First-principles data

Within LC-ωPBE-D3(BJ)/SMD//B3LYP-D4, Si–O scission by HF(aq) + H$_{3}$O⁺(aq) in the SiF$_{3}$-OGe(OH)$_{3}$ cluster representing the oxide of SiGe (reactants plus 3 explicit H2O, preformed etchant complex conc. 1 M, associative mechanism) (remark: this method missed its lab check) is found to have a Gibbs free energy of the fourth transition state (Si-O bond cleavage) relative to the separated reactants at 25 °C of 33.9 kJ/mol and a product-complex free energy at 25 °C, referenced to the free reactants of 23.1 kJ/mol.
the aqueous cleavage of the Ge-O bond of GeF3-OSiH3 (a cluster model of SiGe's oxide) by OH⁻ (3 further explicit waters, etchant at 1 mol/L, associative path) was studied in ωB97M-V/SMD//B3LYP-D4 (remark: this method missed its lab check), where its Gibbs free energy of the fourth transition state (Ge-O bond cleavage) relative to the separated reactants at 25 °C equals -98.6 kJ/mol and its product-complex free energy at 25 °C, referenced to the free reactants equals -113.5 kJ/mol.
Within DLPNO-CCSD(T)/CBS//B3LYP-D4 plus ωB97M-V/SMD solvation, the aqueous cleavage of the Si-O bond of SiF3-OSiH3 (a cluster model of SiO2) by F⁻ with NH4⁺ (3 further explicit waters, etchant at 1 mol/L, its parts already together, associative path) (remark: this method missed its lab check) is found to have a Gibbs free energy of the fourth transition state (Si-O bond cleavage) relative to the separated reactants at 25 °C of 7.8 kJ/mol and a product-complex free energy at 25 °C, referenced to the free reactants of -14.8 kJ/mol.
the wet-etch step in which HF in water breaks the Si-O bond of the SiO$_{2}$ cluster model SiF$_{3}$-OSi(OSiH$_{3}$)$_{3}$ (explicit solvation by 3 further H2O, 1 mol dm⁻³ etchant, by an associative mechanism) was studied in ωB97M-V/SMD//B3LYP-D4 (remark: this method missed its lab check), where its relative Gibbs free energy of transition state 4 at 25 °C (Si–O bond cleavage and H transfer, separated reactants = 0) equals 23.0 kJ/mol and its product-complex free energy at 25 °C, referenced to the free reactants equals 3.6 kJ/mol.
the silicon nitride wet-etch step in which aqueous HF with acetic acid breaks the Si-N bond of the model cluster SiF$_{3}$-N(SiH$_{3}$)$_{2}$ (reactants plus 3 explicit H2O, preformed etchant complex conc. 1 M, associative mechanism) was studied in ωB97M-V/SMD//B3LYP-D4 (remark: this method missed its lab check; in ωB97M-V/SMD it lies below a neighboring minimum, so is no barrier from that side), where its Gibbs free energy change at 25 °C from the separated reactants to transition state 4 (H-transfer step) equals -28.8 kJ/mol.
Within ωB97M-V/C-PCM//B3LYP-D4, the aqueous cleavage of the Si-N bond of Si(NH2)(OH)2-NH2 (a cluster model of silicon nitride) by water (3 further explicit waters, in pure water, associative path) (remark: this method missed its lab check) is found to have a Gibbs free energy of the fourth transition state (Si-N bond cleavage) relative to the separated reactants at 25 °C of 1.0 kJ/mol and a product-complex free energy at 25 °C, referenced to the free reactants of -38.9 kJ/mol.
Within PBE0-D3(BJ)/SMD//B3LYP-D4, aqueous-phase Si–N bond scission by HF + H$_{3}$O⁺ in the SiCN model cluster Si(NH$_{2}$)$_{3}$-N(CH$_{3}$)SiH$_{3}$ (reactants plus 3 explicit H2O, preformed etchant complex conc. 1 M, associative mechanism) (remark: this method missed its lab check; in ωB97M-V/SMD it lies below a neighboring minimum, so is no barrier from that side) is found to have a Gibbs free energy change at 25 °C from the separated reactants to transition state 4 (H-transfer step) of -121.8 kJ/mol.
Within ωB97M-V/SMD//B3LYP-D4, the aqueous cleavage of the Si-N bond of Si(NH2)F2-NH2 (a cluster model of silicon nitride) by water (helped by H3PO4) (3 further explicit waters, etchant at 1 mol/L, associative path) (remark: this method missed its lab check; in ωB97M-V/SMD it lies below a neighboring minimum, so is no barrier from that side) is found to have a Gibbs free energy change at 25 °C from the separated reactants to transition state 4 (H-transfer step) of -84.5 kJ/mol.